Task: estimate the ωB97M-V//PBE0-D3(BJ) result for the gas-phase reaction GaH3(py) → GaH3 + pyridine (py: pyridine) (remark: this method missed its lab check).
Answer: reaction free energy at 500 K and 1 bar 21 kJ mol⁻¹ and reaction free energy at 700 K and 1 bar -7 kJ mol⁻¹